DFT results

Crystal  Space group  Case  measured  Theory  Remark  Result
hexagonal diamond Si  P63/mmc  In on Si's site  Si (diamond, Fd-3m): defect level above the valence band 0.16 eV (for In, acceptor)  r2SCAN with HSE06 band edges  -  transition level above valence band (0/-1) 0.04 eV; transition level below conduction band (0/-1) 0.93 eV
NiAs-type BaO  -  interstitial oxygen  -  DD-RSH-CAM  -  transition level above valence band (+1/0) 0.58 eV; transition level below conduction band (+1/0) 4.36 eV; transition level above valence band (0/-2) 3.04 eV; transition level below conduction band (0/-2) 1.90 eV
AgDy3GeS7  #173  silver vacancy  -  DD-RSH-CAM  4f levels left out  transition level above valence band (+1/0) 0.40 eV; transition level below conduction band (+1/0) 2.76 eV; transition level above valence band (0/-1) 0.83 eV; transition level below conduction band (0/-1) 2.32 eV
hexagonal La2O3  -  fluorine–vacancy defect pair (F_O–V_O)  -  HSE06 hybrid DFT  -  transition level above valence band (+3/+2) 3.55 eV; transition level below conduction band (+3/+2) 1.75 eV; transition level above valence band (+2/+1) 4.06 eV; transition level below conduction band (+2/+1) 1.25 eV; transition level above valence band (+1/-1) 4.83 eV; transition level below conduction band (+1/-1) 0.48 eV
GaScSr2O5  #46  hydrogen interstitial  -  r2SCAN with HSE06 band edges  -  transition level above valence band (+1/-1) 2.84 eV; transition level below conduction band (+1/-1) 1.66 eV
YSiSe3  P21/c  Si vacancy  -  r2SCAN with HSE06 band edges  further charges may be stable  transition level above valence band (-3/-4) 2.39 eV; transition level below conduction band (-3/-4) 0.33 eV
geikielite (TiMgO3)  -  substitutional niobium on the titanium site  -  HSE06 hybrid DFT  -  transition level above valence band (+1/0) 4.40 eV; transition level below conduction band (+1/0) 0.91 eV; transition level above valence band (0/-1) 4.90 eV; transition level below conduction band (0/-1) 0.41 eV
GaTeCl  #58  interstitial chlorine  -  HSE06 hybrid DFT  -  transition level above valence band (+1/-1) 1.31 eV; transition level below conduction band (+1/-1) 1.72 eV
Zn2Sr2As3  #12  substitutional sulfur on the arsenic site, Wyckoff site 4i, x = 0.35, y = 0, z = 0.71  -  r2SCAN with HSE06 band edges  -  transition level above valence band (+1/0) 0.64 eV; transition level below conduction band (+1/0) 0.01 eV
stannite-type GaZn2CuS4  -  copper vacancy  -  HSE06 hybrid DFT  -  transition level above valence band (0/-1) 0.11 eV; transition level below conduction band (0/-1) 2.52 eV
Y3Ga5O12  Ia-3d  Y vacancy  -  HSE06 hybrid DFT  -  transition level above valence band (-2/-3) 1.84 eV; transition level below conduction band (-2/-3) 3.51 eV
ordered Hf0.875Zr0.125O2  #2  substitutional nitrogen on the oxygen site, Wyckoff site 2i, x = 0.39, y = 0.85, z = 0.98  -  HSE06 hybrid DFT  further charges may be stable  transition level above valence band (+3/+1) 1.29 eV; transition level below conduction band (+3/+1) 4.29 eV; transition level above valence band (+1/-1) 1.51 eV; transition level below conduction band (+1/-1) 4.08 eV